Simulation summary

Compound, System, Method, Remark, log10 of the prefactor of the reaction from the adsorbed state in s⁻¹ at 250 °C, "log10 of the first-order rate constant for reaction of the adsorbed species, in s⁻¹, at 250 °C"
clean ruthenium (0001) surface, "reaction [C2H3O2]* + Ti(NMe2)4 → NMe2* + [C2H3O2]Ti(NMe2)3* (Ti(NMe2)4 = tetrakis(dimethylamido)titanium) at a full inhibitor layer of acetic acid (bound by AcOH → C2H3O2* + ½ H2; 7.6 per nm²), less one molecule per cell,, surface cell area 1.57 nm², p = 10 Pa", transition-state theory on r2SCAN+rVV10, not checked against measurements; with estimated vibrations, 8.1, -10.0
clean molybdenum (110) surface, "reaction PhSH → S* + C6H5* + H* (in which further bonds part too; PhSH = benzenethiol), surface cell area 1.12 nm², p = 10 Pa", transition-state theory on r2SCAN+rVV10, this method missed its lab check on sticking probabilities; with estimated vibrations, 13.0, 7.4
amorphous HfO2 with 6.7 OH per 100 Å² of surface, "reaction [C4H12NSi]* + Ru(tmm)(CO)3 → [C4H12NSi]Ru(tmm)(CO)2* + CO (Ru(tmm)(CO)3 = tricarbonyl(trimethylenemethane)ruthenium) at a full inhibitor layer of bis(dimethylamino)dimethylsilane (bound by SiMe2(NMe2)2 + H* → SiC4H12N* + C2H7N; 1.7 per nm²), surface cell area 1.19 nm², p = 10 Pa", transition-state theory on r2SCAN+rVV10, not checked against measurements; an unconfirmed saddle; one patch of a glass that a learned potential made; with estimated vibrations, 13.2, -6.8
clean tungsten (110) surface, "reaction Mo(CO)6 → Mo(CO)5* + CO* at a full inhibitor layer of benzenethiol (bound by PhSH → C6H5* + S* + ½ H2; 2.0 per nm²), surface cell area 1.48 nm², p = 10 Pa", transition-state theory on r2SCAN+rVV10, not checked against measurements; with estimated vibrations, 13.1, 1.0
clean copper (111) surface, "reaction [C2H3O2]* + Ta(NMe2)5 → NMe2* + [C2H3O2]Ta(NMe2)4* (Ta(NMe2)5 = pentakis(dimethylamido)tantalum) at a full inhibitor layer of acetic acid (bound by AcOH → C2H3O2* + ½ H2; 6.7 per nm²), less one molecule per cell,, surface cell area 1.48 nm², p = 10 Pa", transition-state theory on r2SCAN+rVV10, "not checked against measurements; a surface atom is drawn up, over an unknown barrier; from a constrained structure, not a true saddle; the constraint may raise the top; with estimated vibrations", 14.1, -2.7
pristine (100) surface of TiN, "reaction [C4H9S]* + RuCp2 → C5H5* + [C4H9S]Ru(C5H5) (RuCp2 = bis(cyclopentadienyl)ruthenium) at a full inhibitor layer of butanethiol (bound by BuSH → C4H9S* + ½ H2; 5.6 per nm²), surface cell area 1.78 nm², p = 10 Pa", transition-state theory on r2SCAN+rVV10, "not checked against measurements; from a constrained structure, not a true saddle; the reference layer relaxed to a lower form; with estimated vibrations", 12.8, -54.5
amorphous SiO2 with 4.1 OH per 100 Å² of surface, "reaction CF3COOH → O2CCF3* + H* (opening one of the surface's Si-O bonds), surface cell area 1.45 nm², p = 10 Pa", transition-state theory on r2SCAN+rVV10, this method missed its lab check on sticking probabilities; a lower path may exist; one patch of a glass that a learned potential made; the slab has a lower form; with estimated vibrations, 11.6, -2.1
non-crystalline Si3N4 with 4.3 surface NH2 and 4.3 surface NH per square nanometer, "reaction N-H* + PH3 → N-PH2* + H2, surface cell area 1.16 nm², p = 10 Pa", transition-state theory on r2SCAN+rVV10, this method missed its lab check on sticking probabilities; its edge-sharing tetrahedra may be unusually reactive; one patch of a glass that a learned potential made; the slab has a lower form, 10.9, -11.3
"amorphous Si2N2O slab bearing NH2 (1.7 nm⁻²), OH (3.4 nm⁻²) and NH (3.4 nm⁻²)", "reaction N-H* + AsH3 → N-AsH2* + H2, surface cell area 1.18 nm², p = 10 Pa", transition-state theory on r2SCAN+rVV10, this method missed its lab check on sticking probabilities; its edge-sharing tetrahedra may be unusually reactive; one patch of a glass that a learned potential made; the slab has a lower form; with estimated vibrations, 11.4, -10.2
Cu2O(100) with 5.6 bridging OH/nm² (model of native copper oxide), "reaction Ru(tmm)(CO)3 → C7H5O3Ru* + H* (by C-H scission; Ru(tmm)(CO)3 = tricarbonyl(trimethylenemethane)ruthenium), surface cell area 1.43 nm², p = 10 Pa", transition-state theory on r2SCAN+rVV10, this method missed its lab check on sticking probabilities; a lower path may exist; with estimated vibrations, 12.3, -1.7
w-CoO(0001) with a bridging OH density of 5.7 × 10¹⁴ cm⁻² (Co native oxide model), "reaction [C6H6N]* + Ru(EtCp)2 → EtCp* + [C6H6N]Ru(EtCp) (Ru(EtCp)2 = bis(ethylcyclopentadienyl)ruthenium) at a full inhibitor layer of aniline (bound by aniline + OH* → C6H6N* + H2O; 3.6 per nm²), less one molecule per cell,, surface cell area 1.40 nm², p = 10 Pa", transition-state theory on r2SCAN+rVV10, "not checked against measurements; from a constrained structure, not a true saddle; with estimated vibrations", 12.4, -18.0
"H-terminated Si(100)-(2×1), one H per surface dimer atom", "reaction Si-H* + RuCpEt(CO)2 → Si-Ru(C5H5)(CO)2* + C2H6 (RuCpEt(CO)2 = dicarbonyl(cyclopentadienyl)(ethyl)ruthenium), surface cell area 1.18 nm², p = 10 Pa", transition-state theory on r2SCAN+rVV10, this method missed its lab check on sticking probabilities; a lower path may exist; with estimated vibrations, 13.4, -5.8